Simulation summary

Task: estimate the DD-PBE0 + transition-state theory with r²SCAN prefactors result for low-density a-InGaZnO<sub>4</sub> (5.53 g/cm³) with interstitial H (168-atom sample no. 3) (remark: a learned potential made the glass; the activation energy is too high, to judge by measurements; the highest saddle's energy is only estimated).
Answer: log₁₀ D<sub>q</sub> (cm² s⁻¹), q = +1, at 100 °C -19.8, log₁₀ D<sub>q</sub> (cm² s⁻¹), q = +1, at 200 °C -16.1, log₁₀ D<sub>q</sub> (cm² s⁻¹), q = +1, at 300 °C -13.8 and log₁₀ D<sub>q</sub> (cm² s⁻¹), q = +1, at 400 °C -12.1

Task: estimate the DD-PBE0 + transition-state theory with r²SCAN prefactors result for V_O defect in amorphous In-Ga-Zn oxide, In/Ga/Zn = 2/1/2 (161-atom sample no. 6) (remark: a learned potential made the glass; not checked against measurements; the highest saddle's energy is only estimated; corrected for the glass's own relaxation).
Answer: log10 D<sub>eff</sub> [cm²/s] (T = 300 °C, E<sub>F</sub> = CBM, trapping at q = 0) -16.4 and log10 D<sub>eff</sub> [cm²/s] (T = 400 °C, E<sub>F</sub> = CBM, trapping at q = 0) -14.3

Q: What does DD-PBE0 + transition-state theory with r²SCAN prefactors give for hydrogen interstitial defect in amorphous In-Ga-Zn oxide of metal composition In:Ga:Zn = 1:4:1 (174-atom sample no. 1) (remark: a learned potential made the glass; the activation energy is too high, to judge by measurements)?
A: The log10 D<sub>eff</sub> [cm²/s] (T = 100 °C, E<sub>F</sub> = CBM, trapping at q = -1) is -24.5, the log10 D<sub>eff</sub> [cm²/s] (T = 200 °C, E<sub>F</sub> = CBM, trapping at q = -1) is -19.4, the log10 D<sub>eff</sub> [cm²/s] (T = 300 °C, E<sub>F</sub> = CBM, trapping at q = -1) is -16.0 and the log10 D<sub>eff</sub> [cm²/s] (T = 400 °C, E<sub>F</sub> = CBM, trapping at q = -1) is -13.7.

Q: What does DD-PBE0 + transition-state theory with r²SCAN prefactors give for V_O defect in amorphous In-Zn oxide, In/Zn = 1/5 (150-atom sample no. 5) (remark: a learned potential made the glass; not checked against measurements; the highest saddle's energy is only estimated)?
A: The log10 D<sub>eff</sub> [cm²/s] (T = 100 °C, E<sub>F</sub> = CBM, trapping at q = 0) is -25.4, the log10 D<sub>eff</sub> [cm²/s] (T = 200 °C, E<sub>F</sub> = CBM, trapping at q = 0) is -20.0, the log10 D<sub>eff</sub> [cm²/s] (T = 300 °C, E<sub>F</sub> = CBM, trapping at q = 0) is -16.6 and the log10 D<sub>eff</sub> [cm²/s] (T = 400 °C, E<sub>F</sub> = CBM, trapping at q = 0) is -14.1.